Compound, System, Theory, Remark, Electron-impact ionisation rate coefficient for Maxwellian electrons at kT = 2 eV [m³/s], Electron-impact ionisation rate coefficient for Maxwellian electrons at kT = 3 eV [m³/s], Electron-impact ionisation rate coefficient for Maxwellian electrons at kT = 5 eV [m³/s], Electron-impact ionisation rate coefficient for Maxwellian electrons at kT = 10 eV [m³/s]
gaseous SiF2(OSiMe3), name: difluoro(trimethylsiloxo)silicon, binary-encounter-Bethe (BEB) theory on Hartree-Fock orbitals with an ωB97M-V threshold, not checked against measurements, 2.1e-16, 2e-15, 1.5e-14, 9.3e-14